Calculated properties

| Crystal | Space group | Functional | Cell volume per atom [Å³/atom] |
|---|---|---|---|
| TmAu4 | I4/m | DFT-r2SCAN | 18.6 |